Simulation summary

a single Mn adatom on Cu(100) under 1.5% of biaxial tension by r2SCAN+rVV10 → minimum adatom–Cu distance at the TS of the lowest-barrier hop 2.40 Å, perpendicular height at the transition state for the most favourable hop, referenced to the clean surface's highest atom 1.94 Å, Bader charge in the transition state (TS) of the easiest hop 0.51 e, abs(μ_spin) on the adatom (Hirshfeld, easiest-hop saddle) 5.02 Bohr magnetons